Task: estimate the RPBE + harmonic transition-state theory on rescaled rev-vdW-DF2 geometries and vibrations result for S out-diffusion at the Al/Rh-terminated RhAl(110) surface (1.3 S atoms/nm², from its most stable site 2.15 to 4.3 Å deep to that on the surface) (remark: not checked against measurements; metastable, as a structure with a displaced host atom lies lower; the saddle leads to a state with a displaced host atom).
Answer: decimal logarithm of the rate constant k in reciprocal seconds at 200 °C 11.8, decimal logarithm of the rate constant k in reciprocal seconds at 300 °C 12.1 and decimal logarithm of the rate constant k in reciprocal seconds at 400 °C 12.2